Simulation summary

| Formula | Space group | Method | Mixing energy relative to CdSn$_4$Te$_5$ and MgSn$_4$Te$_5$ in the I4/m structure [meV per atom] |
|---|---|---|---|
| MgCdSn8Te10 | P4/m | PBEsol | 0.486 |